Computed values

unmodified Cu<sub>2</sub>O (111) surface, ordered monolayer of the phosphonic acid C11H25O4P (R-PO(OH)2 → RPO3H* + H*, R = 11-hydroxyundecyl, H* on a surface anion), 3.23 molecules/nm², 1 per cell by r²SCAN+rVV10 on rev-vdW-DF2 geometries (remark: not checked against measurements; a non-stoichiometric surface may be more stable; includes a rearrangement of the surface) → energy change per molecule on reaction of the gas with the uncoated surface (negative if energy is released) -3.18 eV
bare monoclinic ZrO2(-111), ordered monolayer of the thiol C11H24S (R-SH → RS* + H*, R = undecyl, H* on a surface anion), 4.51 molecules per nm², 2 per cell by r²SCAN+rVV10 on rev-vdW-DF2 geometries (remark: not checked against measurements; protons moved, so the layer isn't quite the equation's product) → energy change per molecule on reaction of the gas with the uncoated surface (negative if energy is released) -2.10 eV